Simulation summary

Ta2O5 (Cmmm, no. 65)
functional: GGA-PBEsol
remark: doubtful
average distance from each atom to its closest neighbor: 1.936 Å
shortest interatomic distance involving Ta: 1.903 Å

SbGaSe2Te, 2D form, under an in-plane biaxial strain of -0.5%
functional: GGA-PBEsol
average distance from each atom to its closest neighbor: 2.742 Å
vertical height h between the lowest and highest atoms: 6.599 Å
minimum first-shell coordination distance d_min of Sb: 2.908 Å
d_max from Sb to its first coordination shell: 2.924 Å

ZrI4 (P2/c), +2.4% uniaxial strain along [100], other dimensions held
functional: PBE+D3(BJ)
average distance from each atom to its closest neighbor: 2.782 Å
minimum first-shell coordination distance d_min of Zr: 2.716 Å
d_max from Zr to its first coordination shell: 3.032 Å

AlS, 2D form
functional: r²SCAN
average distance from each atom to its closest neighbor: 2.309 Å
vertical height h between the lowest and highest atoms: 2.914 Å
lattice constant a: 3.594 Å
lattice parameter b: 9.833 Å
⟨d_NN⟩ (S site, 3-fold coordination): 2.320 Å

Li2TaSbO6 (R3, no. 146), biaxially strained by +1% in the (0001) plane, cell otherwise fixed
functional: DFT-LDA
average distance from each atom to its closest neighbor: 1.963 Å
minimum first-shell coordination distance d_min of Sb: 1.964 Å
d_max from Sb to its first coordination shell: 2.004 Å

InScO3 (R3c, no. 161), using the InGaO3 cell parameters
functional: GGA-PBEsol
average distance from each atom to its closest neighbor: 2.008 Å
⟨d_NN⟩ (Sc site, 6-fold coordination): 2.058 Å

CoTiO2Br2, 2D form, uniaxial strain of +2% in the sheet plane, transverse to the shortest primitive vector, no Poisson relaxation
functional: GGA-PBEsol
average distance from each atom to its closest neighbor: 2.143 Å
vertical height h between the lowest and highest atoms: 5.341 Å
minimum first-shell coordination distance d_min of Br: 2.383 Å
d_max from Br to its first coordination shell: 2.599 Å

MoS2, sheet, -1.2% biaxial strain in its plane
functional: r²SCAN
average distance from each atom to its closest neighbor: 2.397 Å
vertical height h between the lowest and highest atoms: 3.130 Å
minimum first-shell coordination distance d_min of S: 2.397 Å
d_max from S to its first coordination shell: 2.397 Å